* hexagonal Sc2CrCo3 (space group P63/mmc), (11-22) slab: r2SCAN+rVV10 surface energy 2.18 J/m2
* tetragonal K2BaCu4F16 (space group P422), (112) slab: r2SCAN surface energy 0.22 J/m2
* hexagonal Zr3Ta3Si2B (space group P-62m), (11-20) slab: r2SCAN surface energy 2.43 J/m2
* monoclinic K8CaSc6GeS16 (space group P2/m), (20-1) slab: r2SCAN (remark: may be polar) surface energy 0.40 J/m2
* orthorhombic LiMnP (space group Pbam), (010) slab: r2SCAN surface energy 0.78 J/m2
* orthorhombic Y2CrNiSi4 (space group Pmmn), (012) slab: r2SCAN surface energy 1.59 J/m2
* tetragonal Pt8ReO4(PO4)(SO4)6 (space group P-4), (100) slab: r2SCAN (remark: may be polar) surface energy 0.55 J/m2
* triclinic Ni12Ga7GeAs4 (space group P1), (02-1) slab, non-spin-polarized: r2SCAN surface energy 1.41 J/m2
* rhombohedral Ti2W10Re3Mn (space group R-3m), (10-14) slab: r2SCAN surface energy 3.49 J/m2
* monoclinic Pb2ScRuO6 (space group C2/m), (100) slab: r2SCAN surface energy 0.90 J/m2
* cubic Sc6Ni8Ir8Si7 (space group Fm-3m), (110) slab, non-spin-polarized: r2SCAN surface energy 2.04 J/m2
* cubic Cs4SnTe4 (space group P-43m), (411) slab: r2SCAN+rVV10 surface energy 0.17 J/m2